Computed values

Calculations on tetragonal intermetallic Mn3Pd12Cd [P4/mmm, No. 123] with r²SCAN yield an E_form of -0.34 eV/atom.

Calculations on MgV6O5F19 [P1] with r2SCAN+U yield an E_form of -2.87 eV/atom.